Computed values

Task: estimate the DFT-r2SCAN result for V2Bi5O12 in C2/m, No. 12 (AFM, alternating (110) planes).
Answer: calculated band gap 0.82 eV

Task: estimate the DFT (LDA) result for InGa3NAs3 in P3m1.
Answer: calculated band gap 0.00 eV

Q: What does HSE06+D3 give for ordered AlTeCl0.5Br0.5 in Cm, No. 8?
A: The calculated band gap is 3.04 eV.

Q: What does DFT-PBEsol give for Ni2Au3CuSn6 in P-31m, No. 162 (-0.5% equibiaxial strain in (0001))?
A: The calculated band gap is 0.00 eV.

Task: estimate the HSE03 result for Pb3SnS4 in C2/c, No. 15 (-1.5% strain along the [001] axis, no transverse cell relaxation).
Answer: calculated band gap 0.22 eV

Q: What does TM give for Ac2SeH4 in R-3m, No. 166 (at the lattice parameters of Ac2SH4)?
A: The calculated band gap is 2.79 eV.

Q: What does PBE0-1/3 give for ordered In0.6Al0.2Ga0.2P0.2As0.8 in C2, No. 5 ((100) biaxial strain, ε_∥ = -4.5%, ε_⊥ = 0)?
A: The calculated band gap is 2.71 eV.

Q: What does DFT-r2SCAN give for Co4Pt3Mn2 in C2/m, No. 12?
A: The calculated band gap is 0.00 eV.

Task: estimate the DFT-HSE06 result for tetragonal TiRh (+3% [001] uniaxial strain).
Answer: calculated band gap 0.00 eV
When unstrained TiRh (phase not stated) is measured, the band gap is 0 eV (a metal, no gap).

Task: estimate the MVS result for Ag2BiGaS4 in I-42m, No. 121 (at the lattice parameters of Ag2InGaS4).
Answer: calculated band gap 1.02 eV

Task: estimate the WC result for SnSb3 in I4/mmm, No. 139.
Answer: calculated band gap 0.00 eV

Task: estimate the evGW0@PBEsol result for Na2H4InO4Br in P4/nmm.
Answer: calculated band gap 6.15 eV

Task: estimate the DFT-HSE06 result for CaGa4O7 in C2/c, No. 15.
Answer: calculated band gap 4.44 eV

Task: estimate the HSE06+D3 result for C2N2 in Pbca, No. 61.
Answer: calculated band gap 6.26 eV

Q: What does DFT (LDA) give for TiMoReS6 in P3m1, No. 156 (at the lattice parameters of TiMoReSe6)?
A: The calculated band gap is 0.00 eV.

Q: What does DFT-r2SCAN give for Sr2PdAg in Fm-3m, No. 225?
A: The calculated band gap is 0.00 eV.

Q: What does B1WC give for KO in Cmce, No. 64?
A: The calculated band gap is 3.85 eV.

Q: What does SCAN give for Pd2Au2Al in I4/mmm, No. 139?
A: The calculated band gap is 0.00 eV.

Task: estimate the GW (G0W0 from r2SCAN) result for PdTeO3 in P21/m (+2% biaxial strain in the (001) plane, other dimensions held).
Answer: calculated band gap 2.01 eV

Task: estimate the DFT-HSE06 result for FePt2Pd6 in C2/m, No. 12.
Answer: calculated band gap 0.00 eV

Task: estimate the GW (G0W0 from PBE) result for BaTiTe3 in P3m1, No. 156.
Answer: calculated band gap 0.67 eV

Q: What does vdW-DF2 give for Sc2OIBr in C2/m, No. 12?
A: The calculated band gap is 0.16 eV.

Q: What does DFT-r2SCAN give for SNF3 in Pnma?
A: The calculated band gap is 5.26 eV.

Q: What does DFT-HSE06 give for TiP in Fm-3m, No. 225 (at the lattice parameters of ScP)?
A: The calculated band gap is 0.00 eV.